With AM05, we obtain for the point defect Cl_Fe (4-fold site) in cubic Fe3O4 (1 in 12) (remark: doubtful: it includes the strain energy of another functional's geometry) a substitution energy of 2.9 eV.

With DFT (PBEsol), we obtain for the point defect Au_Rh (site 1 of 2) in NiRh4Ca2B4 (Fmmm, no. 69) (1 in 12) a substitution energy of 1.6 eV.

With HSE06 hybrid DFT, we obtain for the point defect B_P (site 4 of 4) in monoclinic ZnP2 (1 in 16) (remark: doubtful: it includes the strain energy of another functional's geometry) a substitution energy of 2.9 eV.

Calculations on the point defect P_N (next to 2 Al and 2 Sc) in Al3Sc5N8 (P-4, no. 81) (1 in 16) with MACE-MPA-0+D3(BJ) (machine-learned potential) yield a substitution energy of 2.5 eV.

With DFT (PBEsol), we obtain for the point defect Pt_Pd in PdLaP (P63/mmc, no. 194) (1 in 8) a substitution energy of -0.2 eV.

Calculations on the point defect Mo_Ti in Ti2HfScSb2 (I4mm, no. 107) (1 in 10) with r2SCAN meta-GGA yield a substitution energy of 0.5 eV.

With r2SCAN+SOC, we obtain for the point defect Sn_In (7-fold site) in In7Au2Sr3 (C2/m, no. 12) (1 in 21) (remark: doubtful: it includes the strain energy of another functional's geometry) a substitution energy of 0.1 eV.

Calculations on the point defect In_V in AuPdV2S4 (P-3m1, no. 164) (1 in 8) with r2SCAN+rVV10 yield a substitution energy of 4.1 eV.

Calculations on the point defect Ti_Nb in NbLiO2 (R3m, no. 160) (1 in 13) with r2SCAN meta-GGA yield a substitution energy of -0.5 eV.

With TM, we obtain for the point defect Zn_Ga in Al5GaSrBa4 (P-6m2, no. 187) (1 in 4) (remark: doubtful: it includes the strain energy of another functional's geometry) a substitution energy of 0.7 eV.

Calculations on the point defect Ge_Ga (next to 2 Ca, 8 Ga and 2 Ir) in Ga4IrCa (Pmma, no. 51) (1 in 16) with DFT (PBEsol) yield a substitution energy of 0.2 eV.

With HSE06 hybrid DFT, we obtain for the point defect Hf_Ti in Al2Ta5TiC4 (P3m1, no. 156) (1 in 4) a substitution energy of 0.3 eV.

With DFT (PBEsol), we obtain for the point defect Ga_Zn in Zn2PtTi5 (C2/m, no. 12) (1 in 8) a substitution energy of -0.7 eV.

Calculations on the point defect Au_Ir in IrCa4 (Pm-3m, no. 221) (1 in 8) with r2SCAN meta-GGA yield a substitution energy of -1.0 eV.

With PET-OMat-S (machine-learned potential), we obtain for the point defect Ir_Pt in PtCa2Si (R3m, no. 160) (1 in 7) a substitution energy of 0.6 eV.

With HSE06 hybrid DFT, we obtain for the point defect Na_Si in Ti3C2Si MAX phase (1 in 8) a substitution energy of 3.2 eV.

With DFT (PBEsol), we obtain for the point defect S_O in Sc2CaO4 (I41/amd, no. 141) (1 in 16) a substitution energy of 3.2 eV.

Calculations on the point defect Pd_Ge in ZnGeO3 (Pnma, no. 62) (1 in 8) with PET-OMAD-S+D3(BJ) (machine-learned potential) yield a substitution energy of 4.4 eV.

With DFT-LDA, we obtain for the point defect Sb_V (12-fold site) in V3B2 (P4/mbm, no. 127) (1 in 18) (remark: doubtful: it includes the strain energy of another functional's geometry) a substitution energy of 2.8 eV.

With r2SCAN+D3(BJ), we obtain for the point defect Se_As (site 2 of 3) in In6As5Sb (P-1, no. 2) (1 in 10) a substitution energy of -1.1 eV.

Calculations on the point defect Al_Ge (site 9 of 12) in SnGe12Si3 (Pm, no. 6) (1 in 24) with DFT (PBEsol) yield a substitution energy of 0.4 eV.

Calculations on Sn substituting for Sb (4-fold site) in Y2Ni4GeSb3 (P-4m2) (1 in 12) with r2SCAN+SOC (remark: doubtful: it includes the strain energy of another functional's geometry) yield a substitution energy of 0.0 eV.

With DFT (PBEsol), we obtain for Al substituting for Ga in FeCo2Ga (Fm-3m) (1 in 8) a substitution energy of -0.4 eV.

With BEEF-vdW, we obtain for Ga substituting for Si (9-fold site) in LaPd6Si4 (P-6m2) (1 in 12) (remark: doubtful: it includes the strain energy of another functional's geometry) a substitution energy of -0.1 eV.

Calculations on the point defect Zn_Al in AlTa2Zr3C2 (P3m1, no. 156) (1 in 4) with DFT (PBEsol) yield a substitution energy of 0.8 eV.

With r2SCAN+D3(BJ), we obtain for the point defect Ge_Al in AlSBr (C2/m, no. 12) (1 in 12) a substitution energy of 3.3 eV.

Calculations on the point defect Pt_Ir in Ga9Ir2Ba (P6/mmm, no. 191) (1 in 4) with SG4 (remark: doubtful: it includes the strain energy of another functional's geometry) yield a substitution energy of 0.2 eV.

Calculations on the point defect Fe_Nb in A15 Nb3Ge (1 in 24) with r2SCAN meta-GGA yield a substitution energy of 0.9 eV.

With MS2, we obtain for Co substituting for Si (site 2 of 7) in Ge7Si7C2 (P1) (1 in 14) (remark: doubtful: it includes the strain energy of another functional's geometry) a substitution energy of 1.2 eV.

With PET-OMat-S+D3(BJ) (machine-learned potential), we obtain for the point defect K_Ba (10-fold site) in BaHBr2 (P2/m, no. 10) (1 in 8) a substitution energy of 3.3 eV.

Calculations on Se substituting for Te (site 4 of 4) in Cd5STe4 (Cm) (1 in 12) with mBEEF (remark: doubtful: it includes the strain energy of another functional's geometry) yield a substitution energy of -0.2 eV.

With PET-OMat-S (machine-learned potential), we obtain for the point defect Cl_S (next to 1 Hf, 1 Sn and 1 Zr) in Sn2ZrHfS8 (C2/m, no. 12) (1 in 32) a substitution energy of -1.6 eV.